1. AgBr₅Cl₄ (P4̄): r²SCAN+rVV10 mean atomic volume 29.2 A^3/atom
2. TiO2 (P21/c): r²SCAN total magnetic moment per atom 0.00 Bohr magnetons per atom
3. HfZrAsBr2 (P3m1): r²SCAN+rVV10, from the optical spectrum conduction-electron plasma energy 3.86 eV
4. Ra₅Ge₃ (I4/mcm): r²SCAN total magnetic moment per atom 0.00 Bohr magnetons per atom